Computed values

- orthorhombic FeBa2SbS5 (No. 62), T/K = 600: r²SCAN+rVV10 cutoff frequency for 50% of the phonon heat transport 32 cm-1, cutoff frequency for 90% of the phonon heat transport 64 cm-1